We ran HSE06 ΔSCF on r²SCAN+rVV10 geometries on a C atom (in C12H33HfN4; bonded to 3 H and N; C-N 1.44 Å; one of 3 alike) of reacted Hf(NEtMe)4 (turned into C12H33HfN4 (with H from the slab, on O)) on amorphous SiO2 with 4.1 OH groups/nm² (surface concentration Γ = 0.69 nm⁻²) (remark: not checked against measurements; one small patch, and a learned potential made the glass; the surface is metastable, as it has a lower form; other products may be lower) and found that its C 1s BE shift with respect to C attached to 3 H and one N in gas-phase tetrakis(ethylmethylamino)hafnium is -0.91 eV.

When a C atom (bonded to 3 H and C; one of 2 alike) of intact adsorbed iPrOH on fluorinated m-HfO2(-111) at a coverage of 18.3 F atoms nm⁻² (surface concentration Γ = 0.76 nm⁻²) is calculated with r²SCAN ΔSCF on r²SCAN+rVV10 geometries (remark: not checked against measurements; the surface is metastable, as it has a lower form; a bond of the surface opens), the core-level C 1s binding-energy shift (relative to C bonded to 3 H and C in gaseous iPrOH) is 0.31 eV, the initial-state part of the C 1s shift (relative to C bonded to 3 H and C in gaseous iPrOH) is 1.24 eV and the final-state (screening) part of the C 1s shift (relative to C bonded to 3 H and C in gaseous iPrOH) is -0.93 eV.

When a C atom (in C2H5; bonded to 3 H and C, and to Mo of the surface) of reacted GaEt3 (split into C4H10Ga (on Mo) and C2H5 (on Mo)) on uncovered (110) face of molybdenum (surface concentration Γ = 0.89 nm⁻²) is calculated with RPBE ΔSCF on r²SCAN+rVV10 geometries (remark: not checked against measurements; other products may be lower), the ΔEB(C 1s) relative to C bonded to 3 H and C in GaEt3(g), after adding the adsorbate-free surface's work function Φ is -0.79 eV.

When a C atom (in CH3; bonded to 3 H, and to Ir of the surface) of the adsorbed product of the step Pt(MeCp)Me3 → Pt(MeCp)Me2* + Me* on uncovered (111) face of iridium (surface concentration Γ = 0.98 nm⁻²) is calculated with PBEsol ΔSCF on r²SCAN+rVV10 geometries (remark: not checked against measurements; the product may have lower forms), the core-level C 1s binding-energy shift (relative to C bonded to 3 H and C in gaseous Pt(MeCp)Me3, after adding the adsorbate-free surface's work function) is -2.21 eV.

We ran PBEsol ΔSCF on r²SCAN+rVV10 geometries on a C atom (in C5H11O2; bonded to 4 C) of reacted tBuCOOH (turned into C5H11O2 (with H from the slab, on Si)) on Si0.5Ge0.5(100)-(2×1), with one H on each dimer atom (coverage 0.82 per nm²) (remark: not checked against measurements; one random arrangement of the alloy; other products may be lower) and found that its core-level C 1s binding-energy shift (relative to C bonded to 4 C in gaseous tBuCOOH) is -1.39 eV.

When a C atom (bonded to H, 2 C and Ru; one of 5 alike) of intact adsorbed (benzene)(1,3-cyclohexadiene)ruthenium on clean TiN(100) surface (surface concentration Γ = 0.86 nm⁻²) is calculated with r²SCAN ΔSCF on r²SCAN+rVV10 geometries (remark: not checked against measurements; partly dissociated, with a bond stretched by over 18%), the core-level C 1s binding-energy shift (relative to C bonded to H, 2 C and Ru in gaseous Ru(C6H6)(chd), 1.43, 1.52 and 2.16 Å from its heavy neighbours, after adding the adsorbate-free surface's work function) is -1.93 eV, the initial-state part of the C 1s shift (relative to C bonded to H, 2 C and Ru in gaseous Ru(C6H6)(chd), 1.43, 1.52 and 2.16 Å from its heavy neighbours, after adding the adsorbate-free surface's work function) is 0.17 eV and the final-state (screening) part of the C 1s shift (relative to C bonded to H, 2 C and Ru in gaseous Ru(C6H6)(chd), 1.43, 1.52 and 2.16 Å from its heavy neighbours, after adding the adsorbate-free surface's work function) is -2.10 eV.

When a C atom (bonded to O and 3 C) of intact adsorbed tBuOH on amorphous Al2O3 with 7.2 OH groups/nm² (surface concentration Γ = 0.90 nm⁻²) is calculated with PBEsol ΔSCF on r²SCAN+rVV10 geometries (remark: not checked against measurements; one small patch, and a learned potential made the glass; the surface is metastable, as it has a lower form), the core-level C 1s binding-energy shift (relative to C bonded to O and 3 C in gaseous tBuOH) is 0.52 eV.

When a C atom (bonded to H, 2 C and Co, and to Ru of the surface) of intact adsorbed CoCp2 on (0001) face of ruthenium with 25% of its hcp hollows filled by oxygen in a 2×2 superstructure (surface concentration Γ = 0.99 nm⁻²) is calculated with PBEsol ΔSCF on r²SCAN+rVV10 geometries (remark: not checked against measurements), the C 1s binding energy shift relative to C bonded to 4 H in gas-phase CH4, with the work function of the adsorbate-free surface added is -0.52 eV.